| Formula | Space group | System | Method | Electron work function [eV] |
|---|---|---|---|---|
| niobium sulfide NbS2 | - | two-dimensional (2D) nanosheet | HSE | 5.5 |
| tin telluride SnTe5 | - | (100) thin film, thickness of about 11 Å, with substitution of the outermost Te by S | SOGGA | 5.6 |
| Ta-Pt compound TaPt8 | No. 139 | (110) slab, thickness t = 5.9 Å | WC | 5.3 |
| MgPd2 | Pnma | (001) surface, 12.2 Å film | r²SCAN | 4.1 |
| barium gold germanide BaAu3Ge | - | (100) thin film, ~12 Å thick, indexed on the ordered crystal's axes, outermost Au replaced by Zn | r²SCAN | 3.6 |
| Au8Al | C2/m | (100) surface, 4.4 Å film | GGA-PBEsol | 5.0 |
| Nb-Mo compound NbMo3 | No. 225 | (110) slab, thickness t = 8.9 Å | GGA-PBEsol | 4.6 |
| Pt-Au compound PtAu3 | - | (11-20) thin film, ~7 Å thick ({110} of the parent cubic lattice), outermost Au replaced by Li | r²SCAN | 3.3 |
| barium nickel oxide Ba3Ni2O6 | No. 139 | (101) slab, thickness t = 3.8 Å | BEEF-vdW | 4.1 |
| BaScP | P4/nmm | (100) surface, 10.5 Å film | TASK | 2.6 |
| Ir-Rh compound IrRh2 | - | (001) thin film, thickness of about 11 Å, with substitution of the outermost Ir by Pt | r²SCAN | 5.4 |
| Mg4PtPdGe2 | P-6m2 | (11-20) surface, 10.9 Å film | r2SCAN+SOC | 4.2 |